First-principles data

## clinopyroxene zinc metasilicate in #15
G₀W₀@r²SCAN results
min. Eg^dir (G0W0, r2SCAN start): 6.86 eV
difference between the direct and fundamental band gaps (G0W0 from r2SCAN): 0.24 eV